Computed values

Mg2NiNb2O8 [C2/c] / r²SCAN / lowest zone-center optical mode frequency found in either magnetic configuration 108 1/cm / spin-induced phonon frequency shift at the Gamma point 0 1/cm